a 5-layer stack of WSe2 in AbA CaC BcB CaC AcA stacking (sites lettered from the bottom, anions in capitals) was studied in DFT-LDA (remark: not checked against measurements), where its average electrostatic potential at the atoms of layer 2 relative to those of layer 1 (layers numbered from the bottom) equals 77.8 mV, its average electrostatic potential at the atoms of layer 3 relative to those of layer 2 (layers numbered from the bottom) equals 63.4 mV, its average electrostatic potential at the atoms of layer 4 relative to those of layer 3 (layers numbered from the bottom) equals -62.0 mV and its average electrostatic potential at the atoms of layer 5 relative to those of layer 4 (layers numbered from the bottom) equals -14.4 mV.
Within HSE06 on r2SCAN+rVV10 geometries, a 5-layer stack of WS2 in AbA BcB CaC AcA BaB stacking (anion positions in capital letters, lowest atomic plane first) (remark: not checked against measurements) is found to have an average electrostatic potential at the atoms of layer 2 relative to those of layer 1 (layers numbered from the bottom) of -41.9 mV, an average electrostatic potential at the atoms of layer 3 relative to those of layer 2 (layers numbered from the bottom) of -49.7 mV, an average electrostatic potential at the atoms of layer 4 relative to those of layer 3 (layers numbered from the bottom) of -0.2 mV and an average electrostatic potential at the atoms of layer 5 relative to those of layer 4 (layers numbered from the bottom) of 42.1 mV.
a 4-layer stack of BN in Ab Bc Ca Ab stacking (anion positions in capital letters, lowest atomic plane first) was studied in HSE06 on r2SCAN+rVV10 geometries (remark: not checked against measurements), where its average electrostatic potential at the atoms of layer 2 relative to those of layer 1 (layers numbered from the bottom) equals 133.7 mV, its average electrostatic potential at the atoms of layer 3 relative to those of layer 2 (layers numbered from the bottom) equals 116.9 mV and its average electrostatic potential at the atoms of layer 4 relative to those of layer 3 (layers numbered from the bottom) equals 90.2 mV.
a 5-layer stack of MoS2 in AbA CaC BcB AbA BaB stacking (anion positions in capital letters, lowest atomic plane first) was studied in HSE06 on r2SCAN+rVV10 geometries (remark: not checked against measurements), where its average electrostatic potential at the atoms of layer 2 relative to those of layer 1 (layers numbered from the bottom) equals 57.0 mV, its average electrostatic potential at the atoms of layer 3 relative to those of layer 2 (layers numbered from the bottom) equals 51.7 mV, its average electrostatic potential at the atoms of layer 4 relative to those of layer 3 (layers numbered from the bottom) equals 50.3 mV and its average electrostatic potential at the atoms of layer 5 relative to those of layer 4 (layers numbered from the bottom) equals -6.7 mV.
Within optB86b-vdW, a 4-layer stack of InSe in AbbA BccB CbbC BaaB stacking (anion positions in capital letters, lowest atomic plane first) (remark: not checked against measurements) is found to have an average electrostatic potential at the atoms of layer 2 relative to those of layer 1 (layers numbered from the bottom) of 8.5 mV, an average electrostatic potential at the atoms of layer 3 relative to those of layer 2 (layers numbered from the bottom) of 2.7 mV and an average electrostatic potential at the atoms of layer 4 relative to those of layer 3 (layers numbered from the bottom) of -26.6 mV.
4L-MoSe2 (AbA CaC AbA BcB) (anion positions in capital letters, lowest atomic plane first) was studied in r2SCAN+rVV10 (remark: not checked against measurements), where its average electrostatic potential at the atoms of layer 2 relative to those of layer 1 (layers numbered from the bottom) equals 53.8 mV, its areal density of electrons transferred upward from layer 1 to layer 2 equals -1.58 ×10¹² cm⁻², its average electrostatic potential at the atoms of layer 3 relative to those of layer 2 (layers numbered from the bottom) equals -48.1 mV, its areal density of electrons transferred upward from layer 2 to layer 3 equals 1.53 ×10¹² cm⁻², its average electrostatic potential at the atoms of layer 4 relative to those of layer 3 (layers numbered from the bottom) equals -55.4 mV and its areal density of electrons transferred upward from layer 3 to layer 4 equals 1.56 ×10¹² cm⁻².
Within optB86b-vdW, a 4-layer stack of H-MoTe2 in AbA BaB AcA CaC stacking (anion positions in capital letters, lowest atomic plane first) (remark: not checked against measurements) is found to have an average electrostatic potential at the atoms of layer 2 relative to those of layer 1 (layers numbered from the bottom) of 7.2 mV, an average electrostatic potential at the atoms of layer 3 relative to those of layer 2 (layers numbered from the bottom) of -53.0 mV and an average electrostatic potential at the atoms of layer 4 relative to those of layer 3 (layers numbered from the bottom) of -10.6 mV.
a stack of α-In2Se3-type In2S3 (fourfold side up), α-In2Se3-type In2S3 (fourfold side up) and α-In2Se3-type In2S3 (fourfold side down) (bottom to top) in AcBbA BaCcB CaAbC stacking (anion positions in capital letters, lowest atomic plane first) was studied in optB86b-vdW (remark: not checked against measurements; rough, as the gap is nearly or fully closed), where its average electrostatic potential at the atoms of layer 2 relative to those of layer 1 (layers numbered from the bottom) equals 1156.5 mV and its average electrostatic potential at the atoms of layer 3 relative to those of layer 2 (layers numbered from the bottom) equals -116.1 mV.
a 3-layer stack of GaSe in AbbA BaaB AbbA stacking (sites lettered from the bottom, anions in capitals) was studied in rev-vdW-DF2 with spin-orbit coupling (remark: not checked against measurements), where its average electrostatic potential at the atoms of layer 2 relative to those of layer 1 (layers numbered from the bottom) equals 11.4 mV and its average electrostatic potential at the atoms of layer 3 relative to those of layer 2 (layers numbered from the bottom) equals -11.4 mV.
a stack of α-In2Se3 (fourfold side down), α-In2Se3 (fourfold side down) and α-In2Se3 (fourfold side up) (bottom to top) in AbBcA BcCaB CbAaC stacking (anion positions in capital letters, lowest atomic plane first) was studied in DFT-LDA (remark: not checked against measurements; rough, as the gap is nearly or fully closed), where its average electrostatic potential at the atoms of layer 2 relative to those of layer 1 (layers numbered from the bottom) equals -888.6 mV and its average electrostatic potential at the atoms of layer 3 relative to those of layer 2 (layers numbered from the bottom) equals 129.2 mV.